{"compound": "Sc5HfN5", "space_group": "#12", "system": "at a pressure of 3 GPa", "method": "DFT-PBEsol", "density of states within about 0.4 eV of the Fermi energy [states/eV per atom]": 0.275}
{"compound": "PtAu4Cu3", "space_group": "#47", "method": "DFT-r2SCAN", "theoretical density [g/cm³]": 16.14, "average nearest-neighbor distance [Å]": 2.721, "a-axis length [Å]": 3.789, "b [Å]": 4.016, "lattice parameter c [Å]": 7.934, "mean Pt-site bond distance (CN = 12) [Å]": 2.788}
{"compound": "Ag2SbGaSe4", "space_group": "#40", "method": "EV93", "theoretical band-gap energy [eV]": 0.17}
{"compound": "Hf2ZrNbS8", "space_group": "P3m1", "system": "at 8 GPa", "method": "rev-vdW-DF2", "density of states within about 0.4 eV of the Fermi energy [states/eV per atom]": 0.244}
{"compound": "VNb3C2N2", "space_group": "#156", "method": "vdW-DF3-opt2", "V/N [Å^3/atom]": 10.6}
{"compound": "RuCu2O5", "space_group": "#107", "method": "rev-vdW-DF2", "density of states within about 0.2 eV of the Fermi energy [states/eV per atom]": 0.243}
{"compound": "SrAgAuSiTe3Se", "space_group": "#1", "method": "TASK", "harmonic average of the effective mass of holes over crystal directions [m0]": 0.461}
{"compound": "V2FeCo", "space_group": "#123", "method": "SCAN", "magnetic moment per atom [Bohr magnetons per atom]": 0.66}
{"compound": "MoPt", "space_group": "#51", "system": "uniaxial [100] strain of -0.5%", "method": "revTPSS", "theoretical band-gap energy [eV]": 0.00}
{"compound": "InAg6Al", "space_group": "P4/mmm", "method": "DFT-PBEsol", "lowest ω_opt(Γ) (< 0 if imaginary) [cm-1]": 72.50}
{"compound": "CoPt3Ni3", "space_group": "#44", "method": "DFT-PBEsol", "formation enthalpy [eV/atom]": -0.04}
{"compound": "V2IrNi2Si4", "space_group": "#156", "system": "uniaxial [0001] strain of -1%", "method": "SevenNet-l3i5 (machine-learned potential)", "V/N [Å^3/atom]": 14.2}
{"compound": "MnFeCoPt", "space_group": "#119", "method": "SevenNet-l3i5 (machine-learned potential)", "remark": "not the ground state; doubtful: it relaxed to a cell whose proportions differ from the given one's by over 8%", "elastic constant C11 [GPa]": 103.2, "elastic constant C12 [GPa]": 150.6, "elastic constant C13 [GPa]": 127.8, "elastic constant C33 [GPa]": 266.0, "elastic constant C44 [GPa]": -125.7}
{"compound": "MgLi8", "space_group": "#139", "method": "PET-OMAD-S (machine-learned potential)", "remark": "doubtful: it relaxed to a cell whose proportions differ from the given one's by over 8%", "formation enthalpy [eV/atom]": -0.01}
{"compound": "HfNbRuNi", "space_group": "#99", "method": "DFT-HSE06", "remark": "doubtful: it includes the strain energy of another functional's geometry", "formation enthalpy [eV/atom]": -0.42}
{"compound": "Hf5TaSiC3", "space_group": "#156", "method": "r2SCAN-L", "remark": "doubtful: it includes the strain energy of another functional's geometry", "formation enthalpy [eV/atom]": -0.55}
{"compound": "Mg6TiO8", "space_group": "#225", "method": "DFT-HSE06", "theoretical direct band gap [eV]": 5.567, "optical transition energy (median) [eV]": 11.83}
{"compound": "C5H3Cl2N", "space_group": "#42", "method": "rVV10", "V/N [Å^3/atom]": 13.3}
{"compound": "BaMo2O4", "space_group": "#141", "system": "lattice fixed to that of CaMo2O4", "method": "PBEsol+DMFT", "long-time d-shell moment in the paramagnet (maximum over sites) [μB]": 1.309, "largest equal-time local magnetic moment of any d shell [μB]": 1.971}
{"compound": "LiMgCoPb", "space_group": "#216", "method": "DFT-r2SCAN", "remark": "doubtful; without LO-TO splitting", "top zone-centre optical mode [cm-1]": 319}
{"compound": "In3Ga2P4As", "space_group": "I-4m2", "system": "at 1.5 GPa", "method": "GFN1-xTB (tight binding)", "V/N [Å^3/atom]": 24.2}
{"compound": "Cd5Mg3S7Te", "space_group": "Cm", "method": "DFT-HSE06", "optical absorption threshold at 10 per micron [eV]": 4.046, "optical reflectivity at a wavelength of 589 nm [%]": 15.08, "589 nm refractive index": 2.270, "k (589 nm)": 0.000, "193 nm refractive index": 2.420, "k (193 nm)": 1.309}
{"compound": "W2HfS5Te", "space_group": "Cm", "method": "PET-MAD-S 1.6+D3(BJ) (machine-learned potential)", "lowest ω_opt(Γ) (< 0 if imaginary) [cm-1]": 69.72}
{"compound": "C4H7BrINTe2", "space_group": "#9", "system": "+2% axial strain along [001] at fixed cross-section", "method": "r2SCAN+SOC", "remark": "doubtful: a control may not isolate what it is meant to, or may not be quite as described", "conduction-band effective mass [m0]": 4.20}
{"compound": "Pt2Cu3", "space_group": "I4/mmm", "method": "HSEsol", "remark": "without LO-TO splitting", "top zone-centre optical mode [cm-1]": 246}
{"compound": "V4N", "space_group": "#221", "system": "(110)-plane biaxial strain: +1%", "method": "DFT-HSE06", "theoretical band-gap energy [eV]": 0.00}
{"compound": "PtCo3Pd", "space_group": "#44", "system": "lattice fixed to that of FeCo3Pd", "method": "PBEsol+DMFT", "long-time d-shell moment in the paramagnet (maximum over sites) [μB]": 1.034, "largest equal-time local magnetic moment of any d shell [μB]": 1.697, "mass enhancement factor": 2.423}
{"compound": "Zr3W3C5", "space_group": "#8", "system": "(001)-plane biaxial strain: -1%", "method": "vdW-DF-cx", "density of states within about 0.4 eV of the Fermi energy [states/eV per atom]": 0.372}
{"compound": "Ta3NbC4", "space_group": "#42", "method": "DFT-r2SCAN", "V/N [Å^3/atom]": 11.5}
{"compound": "CdInBiTe", "space_group": "R3m", "method": "SevenNet-0+D3(BJ) (machine-learned potential)", "Voigt–Reuss–Hill shear modulus [GPa]": 8.39, "Hill Young's modulus EH [GPa]": 23.49, "elastic constant C11 [GPa]": 49.96, "elastic constant C12 [GPa]": 32.74, "elastic constant C13 [GPa]": 32.17, "elastic constant C33 [GPa]": 57.55}
{"compound": "Ti5Ni3", "space_group": "P4/mmm", "system": "-2.4% biaxial strain in the (001) plane", "method": "DFT-r2SCAN", "ε⊥ (normal to the (001) plane) [%]": 3.598}
{"compound": "Ag2CuF4", "space_group": "Cmce", "system": "+1% biaxial strain in the (001) plane", "method": "PBEsol+SOC", "magnetic moment per atom [Bohr magnetons per atom]": 0.14}